| formula | symmetry | theory | result |
|---|---|---|---|
| orthorhombic Ni$_{3}$Fe | #65 | DFT-r2SCAN | interband ε2 (3 eV) 16; interband ε2 (5 eV) 4.9 |
| orthorhombic Ir$_{2}$Sc$_{7}$Te$_{2}$ | #44 | DFT-r2SCAN | interband ε2 (0.5 eV) 46; interband ε2 (0.75 eV) 36; interband ε2 (1 eV) 32; interband ε2 (1.25 eV) 25; interband ε2 (1.5 eV) 18; interband ε2 (2 eV) 12 |